First-principles data

r2SCAN gives Ga4Na [I4/mmm] an integrated solar absorptance A_sol of an optically flat surface of 38 %, a plasmonic quality factor −ε1/ε2 at 300 nm of 0.94, a spectral reflectance at 300 nm of 66 %, a luminous transmittance in daylight (10 nm film) of 19 %, a polarization-dependent reflectance difference (300 nm) of 4 points and an ωp,mid/ωp,max (principal values) of 1.

HSE06, of the electrons alone, at long wavelengths predicts that SrTiB2O6 [R-3] has a birefringence of 0.192 and a real part of the refractive index of 1.857.

phonons alone in PBEsol, at 300 K gives RhLaP [I4_1md] an electron mean free path at 300 K of 2.7 nm.

PBEsol predicts that RhNiH2 [I4_1/amd] (remark: the magnetic order is undecided) has a magnetic moment of 0.15 μB/atom.

r2SCAN gives alpha-zirconium(II) iodide a VB1–VB2 splitting at the VBM of 0.46 eV, a minimum CB to CB+1 separation ΔE_min around the CBM of 0.04 eV, a minimum splitting between the top two valence bands near the VBM of 0.23 eV, an average effective mass of the heavier carrier (r2SCAN) of 1.03 m₀ and a r2SCAN-calculated electron vs. hole anisotropy contrast of 11.8.

HSE06 gives caesium bromate [R3m] a magnetic moment of 0.00 μB/atom.

HSE06 gives CdSrO2 [R-3m] an average volume per atom of 14.8 Å³/atom.

r2SCAN+rVV10 gives Th2ZrN3Br3 [Pmmn] an average volume per atom of 22.1 Å³/atom.

r2SCAN gives barium yttrium oxide [Pnma] a mass density of 5.77 g/cm³, an E_hull (compound itself excluded from the hull) of -29 meV atom⁻¹ and an atomisation energy per atom of 6.68 eV atom⁻¹.

r2SCAN predicts that ThCaH4 [P4/mmm] has a magnetic moment of 0.00 μB/atom.

r2SCAN gives KAgTe [P4/nmm] an ε_inf of 5.97.

at 800 nm, r2SCAN carried to HSE06's gap by Miller's rule predicts that SnTiZn2O6 [R3] (wavelength: 800) has a largest effective NLO coefficient among phase-matching directions at 800 nm of 0.00 pm/V, a phase-matched figure of merit d_eff²/n³ at 800 nm of 0.00 pm²/V², a d_powder at 800 nm of 3.60 pm/V and a maximum SHG coefficient d for parallel pump and harmonic polarizations at 800 nm of 6.30 pm/V.

r2SCAN gives Sn2Pb3Ba [P-3m1] (wavelength: 689, thickness: 10) a minimum plasma frequency over polarization directions of 2.72 eV, an ωp,mid/ωp,max (principal values) of 1, a spectral reflectance at 689 nm of 66 %, a plasmonic quality factor −ε1/ε2 at 689 nm of 0.30, a CIELAB lightness of 87 and a CIE a* of -1.

r2SCAN+rVV10 predicts that Na4BaP2 [R-3m] has a calculated Kane parameter Ep for the transition across the lowest direct bandgap of 6.91 eV and a calculated absorption onset relative to the band gap of 0.06 eV.

HSE06 predicts that trisodium yttrium hexafluoride [P-1] has a calculated Eg (direct) of 8.90 eV.

HSE06 gives Au2RbCs4Cl3 [P4/mmm] a calculated energy gap of 1.65 eV.